DFT results

HSE06 on r²SCAN geometries run on amorphous InGaZnO4 (cooled at 270 K/ps), Ga atom (bonded to 4 O; 3.74 Å from the defect) at interstitial H (charge -1; as H on metal; nearest metals Zn at 1.6 Å, Zn at 1.8 Å, In at 2.7 Å, Zn at 3.2 Å and Zn at 3.6 Å) (remark: such values missed their lab check; a learned potential made the glass; the structure isn't a minimum in HSE06; usually not the lowest form at this charge) finished: ⁷¹Ga C_Q = 21.1 MHz
LAK on r²SCAN geometries run on amorphous Ga2O3 (a-Ga2O3), Ga atom (bonded to 5 O; 3.18 Å from the defect) at interstitial H (charge -1; as H on metal; nearest metals Ga at 1.5 Å, Ga at 1.9 Å, Ga at 2.9 Å, Ga at 3.2 Å and Ga at 3.3 Å) (remark: such values missed their lab check; a learned potential made the glass; usually not the lowest form at this charge) finished: ⁷¹Ga C_Q = -20.1 MHz
HSE06 on r²SCAN geometries run on amorphous In-Ga-Zn oxide (In:Ga:Zn = 2:1:3), Ga atom (bonded to 4 O; 3.34 Å from the defect) at interstitial H (charge +1; as a hydroxyl; nearest metals Ga at 2.4 Å, In at 2.6 Å, In at 2.7 Å, In at 2.8 Å and In at 3.1 Å) (remark: such values missed their lab check; a learned potential made the glass) finished: ⁷¹Ga C_Q = -21.4 MHz
HSE06 on r²SCAN geometries run on amorphous indium gallium zinc oxide with an atomic ratio of In:Ga:Zn = 1:3:2, Ga atom (bonded to 4 O; 3.72 Å from the defect) at interstitial H (charge -1; as a hydroxyl; nearest metals Ga at 2.4 Å, Zn at 2.6 Å, In at 2.9 Å, Zn at 3.0 Å and Zn at 3.0 Å) (remark: such values missed their lab check; a learned potential made the glass; metals trap two of the electrons, and in HSE06 such forms are almost never as stable as charge +1; includes a lasting rearrangement of the glass) finished: ⁷¹Ga C_Q = 28.2 MHz